Simulation summary

Calculations on Ag2Y6Ge (P-62m, No. 189) with r2SCAN yield a volume dependence of the magnetic moment, ∂ln m/∂ln V of 0.36 and a bulk modulus (K) of 58.3 GPa.